With HSE06 + spin-orbit coupling, we obtain for P substituting for Si on the film side of the interface between Si and amorphous Ti0.50Si0.50 (sample 6, site 1, coordinated by 2 Ti and 4 Si) an E_seg relative to the bulk of -0.58 eV and an electron injection barrier shift of -0.146 eV.

With HSE06 + spin-orbit coupling, we obtain for substitutional In on Si site 2 (2 Ge and 2 Si neighbors) in layer 2 of the a-Ti0.50(Si,Ge)0.50/Si0.5Ge0.5 interface (sample 3) an E_seg relative to the bulk of -1.16 eV and an electron injection barrier shift of 0.180 eV.

With r²SCAN (VASP, relaxed, k points: 3), we obtain for Ga for Si in plane 2 (site 6, with 2 Ti and 4 Si as neighbours) at a contact of amorphous Ti0.50Si0.50 on Si, wide sample 3 an E_seg relative to the bulk of -1.07 eV, an electron injection barrier shift of 0.061 eV and an excess volume introduced by the dopant of 5.00 Å³.

With r²SCAN (our DFT code, unrelaxed, k points: 2), we obtain for sample 26 of the contact of amorphous Ti0.50Si0.50 on silicon with Si replaced by As at plane 4, site 4 (4 Si neighbours) an E_seg relative to the bulk of -0.1 eV and an electron injection barrier shift of -0.351 eV.

Calculations on Sb_Si at the a-Ti0.50Si0.50/Si contact (sample 7, plane 2, site 2, neighbours: 1 Ti, 4 Si) with HSE06 (VASP, unrelaxed, k points: 2, spin orbit: False) yield an E_seg relative to the bulk of -0.73 eV and an electron injection barrier shift of -0.310 eV.

With r²SCAN (VASP, relaxed, k points: 3), we obtain for the boron dopant at void site 1, surrounded by 2 Ti and 4 Si atoms, in an amorphous Ti0.50Si0.50 contact layer on silicon (wide sample 8) an E_seg relative to the bulk of -0.4 eV, an electron injection barrier shift of 0.021 eV and an excess volume introduced by the dopant of 4.18 Å³.

With r²SCAN (VASP, unrelaxed, k points: 2), we obtain for sample 3 of the contact of amorphous Ti0.50(Si,Ge)0.50 on Si0.5Ge0.5 with Ge replaced by B at plane 4, site 3 (3 Ge and 1 Si neighbours) an E_seg relative to the bulk of -0.15 eV and an electron injection barrier shift of 0.622 eV.

With HSE06 + spin-orbit coupling, we obtain for sample 1 of the contact of amorphous Pt0.50Si0.50 on silicon with Si replaced by Sb at plane 2, site 1 (4 Si neighbours) an E_seg relative to the bulk of -0.85 eV and an electron injection barrier shift of -0.580 eV.

With HSE06 + spin-orbit coupling, we obtain for Sb for Si in plane 4 (site 1, with 4 Si as neighbours) at a contact of amorphous Ni0.50Si0.50 on Si, sample 1 an E_seg relative to the bulk of -0.43 eV and an electron injection barrier shift of -0.861 eV.

With HSE06 (VASP, unrelaxed), we obtain for substitutional As on Si site 2 (2 Ge and 2 Si neighbors) in layer 3 of the a-Ti0.50(Si,Ge)0.50/Si0.5Ge0.5 interface (sample 12) an E_seg relative to the bulk of -0.74 eV and an electron injection barrier shift of -1.04 eV.

With r²SCAN (VASP, relaxed, k points: 4), we obtain for C for Si in plane 4 (site 1, with 2 Ge and 2 Si as neighbours) at a contact of amorphous Ti0.62(Si,Ge)0.38 on Si0.5Ge0.5, sample 1 an E_seg relative to the bulk of -0.01 eV, an electron injection barrier shift of -0.007 eV and an excess volume introduced by the dopant of -15.9 Å³.

Calculations on Sb_Si at the a-Co0.50Si0.50/Si contact (sample 1, plane 2, site 2, neighbours: 1 Co, 4 Si) with HSE06 + spin-orbit coupling yield an E_seg relative to the bulk of -0.66 eV and an electron injection barrier shift of -0.210 eV.

With HSE06 (VASP, unrelaxed, k points: 4), we obtain for sample 2 of the contact of amorphous Co0.50Si0.50 on silicon with Si replaced by P at plane 4, site 3 (4 Si neighbours) an E_seg relative to the bulk of -0.73 eV and an electron injection barrier shift of -1.03 eV.

Calculations on sample 1 of the contact of amorphous Ti0.50Ge0.50 on germanium with Ge replaced by P at plane 2, site 2 (4 Ge neighbours) with HSE06 + spin-orbit coupling yield an E_seg relative to the bulk of -0.61 eV and an electron injection barrier shift of -0.280 eV.

Calculations on Ga for Ge in plane 4 (site 3, with 2 Ge and 2 Si as neighbours) at a contact of amorphous Ti0.50(Si,Ge)0.50 on Si0.5Ge0.5, sample 1 with r²SCAN (VASP, unrelaxed, k points: 2) yield an E_seg relative to the bulk of -0.23 eV and an electron injection barrier shift of 0.834 eV.

Calculations on substitutional P on Si site 1 (2 Ge and 2 Si neighbors) in layer 2 of the a-Ti0.62(Si,Ge)0.38/Si0.5Ge0.5 interface (sample 2) with HSE06 + spin-orbit coupling yield an E_seg relative to the bulk of -0.94 eV and an electron injection barrier shift of -0.306 eV.

With r²SCAN (VASP, relaxed), we obtain for the Al dopant occupying Si site 4 in the film of an a-Ti0.62(Si,Ge)0.38-on-Si0.5Ge0.5 contact (coordination 6 Ti + 2 Ge + 2 Si, sample 4) an E_seg relative to the bulk of -0.22 eV, an electron injection barrier shift of 0.000 eV and an excess volume introduced by the dopant of 1.81 Å³.

With HSE06 (our DFT code, unrelaxed), we obtain for sample 11 of the contact of amorphous Ti0.50Si0.50 on silicon with Si replaced by Al at plane 3, site 1 (4 Si neighbours) an E_seg relative to the bulk of -0.8 eV and an electron injection barrier shift of 0.441 eV.

With HSE06 (our DFT code, unrelaxed, k points: 2), we obtain for S_Si at the a-Ti0.50Si0.50/Si contact (sample 11, plane 1, site 3, neighbours: 6 Ti, 2 Si) an E_seg relative to the bulk of -1.87 eV and an electron injection barrier shift of -0.046 eV.

With r²SCAN (VASP, relaxed), we obtain for S in a void of the film (site 1, with 1 Ti, 3 Ge and 3 Si as neighbours) at a contact of amorphous Ti0.50(Si,Ge)0.50 on Si0.5Ge0.5, wide sample 3 an E_seg relative to the bulk of -2.20 eV, an electron injection barrier shift of -0.034 eV and an excess volume introduced by the dopant of 10.4 Å³.

Calculations on the Se-for-Ge substitution at plane 4, site 5 (2 Ge + 2 Si coordination) in wide sample 4 of the a-Ti0.50(Si,Ge)0.50-on-Si0.5Ge0.5 contact with HSE06 + spin-orbit coupling yield an E_seg relative to the bulk of -1.38 eV and an electron injection barrier shift of -0.230 eV.

With HSE06 + spin-orbit coupling, we obtain for P at film void site 2 (neighbors Ni ×1, Si ×6) in a-Ni0.50Si0.50/Si contact stack sample #3 an E_seg relative to the bulk of -0.35 eV and an electron injection barrier shift of -0.286 eV.

With r²SCAN (our DFT code, unrelaxed, k points: 4, spin orbit: False), we obtain for In_Si at the a-Ti0.50Si0.50/Si contact (sample 11, plane 1, site 1, neighbours: 3 Ti, 3 Si) an E_seg relative to the bulk of -1.25 eV and an electron injection barrier shift of 0.036 eV.